When Tl3Zn2VF9 [No. 164] is calculated with r2SCAN+U, the average net Bader charge per Tl atom is 0.88 e, the average net Bader charge per Zn atom is 1.52 e, the average net Bader charge per V atom is 1.62 e and the average net Bader charge per F atom is -0.81 e.
We ran DFT-r2SCAN on Y2Pd3AuGa4 [No. 115] and found that its average net Bader charge per Y atom is 1.80 e, its average net Bader charge per Pd atom is -1.08 e, its average net Bader charge per Au atom is -0.99 e and its average net Bader charge per Ga atom is 0.16 e.
We ran DFT-r2SCAN on CaAgP [No. 62] and found that its average net Bader charge per Ca atom is 1.41 e, its average net Bader charge per Ag atom is -0.07 e and its average net Bader charge per P atom is -1.34 e.
When Ba5Sr4Mg2 [Pbam] is calculated with DFT-r2SCAN, the average net Bader charge per Ba atom is 0.63 e, the average net Bader charge per Sr atom is -0.04 e and the average net Bader charge per Mg atom is -1.50 e.
When RbAuSeS2 [No. 15] is calculated with r2SCAN+rVV10, the average net Bader charge per Rb atom is 0.83 e, the average net Bader charge per Au atom is 0.07 e, the average net Bader charge per Se atom is 0.06 e and the average net Bader charge per S atom is -0.48 e.
When K3Cu2O4 [No. 63] is calculated with DFT-r2SCAN, the average net Bader charge per K atom is 0.82 e, the average net Bader charge per Cu atom is 1.07 e and the average net Bader charge per O atom is -1.15 e.
When Mg8RhGe2 [No. 12] is calculated with DFT-r2SCAN, the average net Bader charge per Mg atom is 1.45 e, the average net Bader charge per Rh atom is -5.26 e and the average net Bader charge per Ge atom is -3.16 e.
When Li3AmP2 [No. 164] is calculated with DFT-r2SCAN, the average net Bader charge per Li atom is 0.85 e, the average net Bader charge per Am atom is 1.44 e and the average net Bader charge per P atom is -2.00 e.
We ran r2SCAN+rVV10 on C18H20CuN6O14 [No. 2] and found that its average net Bader charge per Cu atom is 1.28 e, its average net Bader charge per C atom is 0.42 e, its average net Bader charge per O atom is -0.81 e, its average net Bader charge per N atom is -0.16 e and its average net Bader charge per H atom is 0.17 e.
We ran DFT-r2SCAN on CdPtF6 [No. 148] and found that its average net Bader charge per Cd atom is 1.57 e, its average net Bader charge per Pt atom is 2.06 e and its average net Bader charge per F atom is -0.61 e.
When Ta5AlB2 [No. 140] is calculated with DFT-r2SCAN, the average net Bader charge per Ta atom is 0.65 e, the average net Bader charge per Al atom is -0.33 e and the average net Bader charge per B atom is -1.46 e.
We ran DFT-r2SCAN on calcium nitride fluoride [No. 141] and found that its average net Bader charge per Ca atom is 1.46 e, its average net Bader charge per N atom is -2.03 e and its average net Bader charge per F atom is -0.90 e.
We ran r2SCAN+rVV10 on Ba2IrSi [No. 160] and found that its average net Bader charge per Ba atom is 0.80 e, its average net Bader charge per Ir atom is -1.83 e and its average net Bader charge per Si atom is 0.22 e.
When C8H6Cl2LiN2O5 [No. 2] is calculated with r2SCAN+rVV10, the average net Bader charge per Li atom is 0.91 e, the average net Bader charge per C atom is 0.55 e, the average net Bader charge per O atom is -1.25 e, the average net Bader charge per N atom is -1.27 e, the average net Bader charge per H atom is 0.63 e and the average net Bader charge per Cl atom is -0.14 e.
When Sc5NS4 [I4/mmm] is calculated with DFT-r2SCAN, the average net Bader charge per Sc atom is 1.65 e, the average net Bader charge per N atom is -1.98 e and the average net Bader charge per S atom is -1.57 e.
We ran r2SCAN+rVV10 on plumboselite (Pb3O2(SeO3)) and found that its average net Bader charge per Pb atom is 1.32 e, its average net Bader charge per Se atom is 1.98 e and its average net Bader charge per O atom is -1.19 e.